Calculated properties

TiNiP in Pnma | r2SCAN | ΔEf -1.13 eV per atom
BaAu2Zn3 in C2/m, interstitial H | r2SCAN | binding energy of a single interstitial H atom 0.14 eV | relaxation volume of one H interstitial 4.6 Å3 | net cell magnetic moment change ΔM for one added H atom 0.00 Bohr magnetons
V9Mo in Cmmm | r2SCAN | mass density 6.82 g/cc | formation energy ΔEcp relative to the most competing phases 30 meV atom⁻¹ | cohesive energy (E_coh) 4.79 eV per atom | DOS at EF 1.50 per eV per atom
ZrTaN3 in Pnma, Ga on Zr's site | the study of a defect (r2SCAN, against HSE06's band edges) | formation energy of the defect with the Fermi level at mid-gap, under growth conditions that favour it 3.21 eV | formation energy of the defect on its preferred site (Fermi level at midgap, most favourable chemical potentials) 3.21 eV
CuGa5Te8 in C2 | r2SCAN+rVV10 | shear modulus 23 GPa | modulus of elasticity 58 GPa
YCo2GeC in Cmcm | r2SCAN | mass density 7.17 g/cc | formation energy ΔEcp relative to the most competing phases -9 meV atom⁻¹ | cohesive energy (E_coh) 5.46 eV per atom | DOS at EF 0.32 per eV per atom
MgSnP2 in I-42d, (100) surface | r2SCAN+rVV10 | surface energy per unit area 0.98 J/m2
Zr2Ti2C3 in R-3m | r2SCAN | mass density 5.58 g/cc | formation energy ΔEcp relative to the most competing phases 96 meV atom⁻¹ | cohesive energy (E_coh) 7.07 eV per atom | DOS at EF 0.60 per eV per atom